Simulation summary

hexagonal lanthanum(III) oxide, Co$_\text{La}$, charge +1, spin 5/2, about C3v symmetry, nucleus: Co with 4 O at 1.79 to 1.84 Å, part of the defect and with the most spin by DFT-HSE06 (remark: not checked against measurements) → quadrupole coupling eQVzz/h of ⁵⁹Co 72.1 MHz, field-gradient asymmetry η 0.00